Na/Ga co-substituted ZnO in the layered hexagonal phase, kept flat, with cation-site fractions of 8.33% and 8.33%, respectively, zero stress, one Zn40Na4Ga4O48 special quasirandom structure (SQS) by r²SCAN (remark: not checked against measurements) -> cell parameter a 3.451 Å, c-axis lattice parameter 4.424 Å
a-Ga-Zn-O (cation ratio Ga:Zn = 2:1), O atom (bonded to 1 Ga and 2 Zn; 3.92 Å from the defect) at interstitial H (charge +1; as a hydroxyl; nearest metals Ga at 2.4 Å, Zn at 2.5 Å, Zn at 2.6 Å, Ga at 2.8 Å and Ga at 3.1 Å) by LAK on r²SCAN geometries (remark: such values missed their lab check; a learned potential made the glass) -> ¹⁷O quadrupole coupling constant (C_Q) 5.20 MHz
α-quartz silica, magnesium-carbon pair (MgSi–CSi), most stable geometry for each charge state by HSE06 (remark: energies and stresses disagree on it; not checked against measurements) -> V_rel (q = -2, E_F = VBM) -8.1 Å³, defect relaxation volume in charge state -2 at E_F = E_CBM -41.8 Å³
gallium nitride (GaN), hydrogen-lithium pair (H_i–Li_Ga), charge 0, spin 1/2, about Cs symmetry, nucleus: Li with 4 N at 1.89 to 2.39 Å, 1 H at 1.90 Å and 3 Ga at 2.59 to 2.69 Å, part of the defect, 2.12 Å from the atom with the most spin by HSE06 -> smallest-magnitude principal value of the ⁷Li hyperfine tensor -1.61 MHz, intermediate-magnitude principal value of the ⁷Li hyperfine tensor -1.99 MHz, ⁷Li A-tensor eigenvalue with the largest absolute value 9.97 MHz
magnesium oxide (MgO), gallium-gallium pair (GaMg–GaMg), charge -1, spin 1/2, about C2h symmetry, nucleus: O with 5 Mg at 2.01 to 2.11 Å, 2.44 Å from the atom with the most spin, mean of 2 alike by HSE06 (remark: this charge is never the stable one) -> oxygen-17 hyperfine interaction tensor eigenvalue closest to zero -51.3 MHz, ¹⁷O A-tensor eigenvalue of intermediate magnitude -51.4 MHz, principal component of A(¹⁷O) with the largest absolute value -72.9 MHz, core correction A_1c to the ¹⁷O Fermi-contact hyperfine coupling 4.96 MHz
ZnTe [F-43m], interstitial H, charge -1, no free-carrier scattering by PBEsol (partly with r²SCAN force constants) + T-matrix and Boltzmann transport (remark: the same calculation in r2SCAN missed its lab check on dopants that give free carriers; the defect's scattering is probably a little low; rough, as an atom is too loosely held to be harmonic) -> critical defect density n_c for a 10% loss of lattice thermal conductivity (LTC) at 300 K 1e+18 cm^-3, critical defect density n_c for a 50% loss of lattice thermal conductivity (LTC) at 300 K 3.8e+19 cm^-3
MgZnO2 [Pmc21], Pd on Zn's site, an ordered alloy by r²SCAN (remark: the spin is unsure) -> μ_Pd in the PAW sphere at defect charge state q = 0 1.28 Bohr magnetons, μ_Pd in the PAW sphere at defect charge state q = -1 0.70 Bohr magnetons
MoSi2(110) surface step MoO2Br2(a) → MoO2Br(a) + Br(a) (tetragonal phase, Mo/Si-terminated) by r²SCAN+rVV10//rev-vdW-DF2 (remark: the same calculation in rev-vdW-DF2 missed its lab check; it probably has a faster way to split) -> activation barrier relative to the adsorbed reactant 0.30 eV, energy of the activated complex relative to the reactant in the gas phase -3.91 eV
gas–solid reaction Ni(CH2CHCH2)2(g) + 11 AlH(CH3)2(g) → NiAl3(s) + 2 Al(CH2CHCH2)(CH3)2(g) + 6 Al(CH3)3(g) + 11/2 H2(g), written per Ni(CH2CHCH2)2 molecule by ωB97M(2) with measured sublimation enthalpies and rev-vdW-DF2's formation energy of the solid (remark: the same calculation in ωB97M-V missed its lab check) -> 298 K reaction enthalpy -5.81 eV
ordered AlSb0.75As0.25 [P-43m, #215], substitutional sodium impurity at the aluminum site (NaAl), ordered alloy by r²SCAN+rVV10 with HSE06 band edges (remark: a further charge may be stable) -> highest stable charge state 0.00 e, lowest stable net charge -2 e
4H-silicon carbide, titanium-scandium pair (TiSi–ScSi), 4H polytype, charge 0, spin 1/2, on the quasi-cubic site of Si and the quasi-cubic site of Si, about C1 symmetry, nucleus: Ti with 4 C at 1.93 to 2.02 Å, part of the defect, 5.13 Å from the atom with the most spin by DD-PBE0 on HSE06 geometries -> integrated spin magnetization in the atom's Voronoi volume -0.003 electrons
copper (Cu) [Fm-3m, #225], vacancy-mediated calcium diffusion, Cu-site substitutional–vacancy pair, vacancy also on the Cu site by PBEsol on r²SCAN geometries (remark: not checked against measurements) -> migration barrier in all three dimensions 0.95 eV, highest saddle-point energy for solute jumps, relative to the most stable solute–vacancy pair 0.95 eV, solute–vacancy binding enthalpy at 0 K (positive when the pair is bound) 0.74 eV
the reactant complex of the gas-phase protolysis RhCl3 + HBr → RhBrCl2 + HCl, singlet by PW6B95-D3(BJ)//ωB97X-D3(BJ) (remark: not checked against measurements; a ground state's spin is unsure) -> H_rel (298 K, separated reactants as zero) -48.0 kJ/mol
non-crystalline SrTiO3, reaction Ti-O + NH3 → Ti-NH2 + H-O of one molecule with one Ti-O bond, one reaction site chosen for a low transition state: 1.77 Å bond, attacked Ti 5-fold coordinated by O, leaving O linked to 1 Ti and 3 Sr, making angles of 91°, 100° and 147° with the bond by PBE0-D3(BJ) on r²SCAN+rVV10 geometries (remark: barely checked against measurements; a learned potential made the glass; other bonds change too; probably about 0.2 eV too low, to judge by coupled cluster on molecules; the search is unsure in glasses with a metal; the attacked bond doesn't fully break) -> ΔE‡ (relative to the separated gas molecule and glass) 0.40 eV
a-In–Ga–Zn–O with cation ratio In:Ga:Zn = 1:2:1, In atom (with a share of the trapped electrons; neighbours O at 2.21, 2.25, 2.30, 2.31 and 2.32 Å; nearest metal Ga at 2.75 Å; 1.69 Å from the defect) at an O vacancy with one H 2.3 Å away (charge -1; as H on metal; the missing O was bonded to 1 In, 2 Ga and 1 Zn; the metals nearest to the vacant site are Ga at 1.6 Å, In at 1.7 Å, Ga at 2.5 Å, Zn at 2.6 Å and In at 3.7 Å) by LAK on r²SCAN geometries (remark: such values missed their lab check, which had only other elements; a learned potential made the glass; metals trap two of the electrons, and in HSE06 such forms are almost never as stable as charge +1) -> ¹¹⁵In nuclear quadrupole coupling constant (C_Q) -194 MHz, asymmetry parameter of the nuclear quadrupole interaction 0.34
Sc-substituted polar orthorhombic HfO2 with Sc on 6.25% of cation sites and 1.56% of the O sites vacant to compensate it, (001)-oriented film at 0% epitaxial strain, biaxial, one Hf30Sc2O63 special quasirandom structure, uniform switching through the Pbcm phase, oxygen ions passing through the cation planes by r²SCAN+rVV10 (remark: this method missed its lab check; real films switch at far lower fields) -> intrinsic coercive field for forward switching, from the steepest slope of the energy path 18.6 MV/cm, intrinsic coercive field for backward switching, from the steepest slope of the energy path 18.4 MV/cm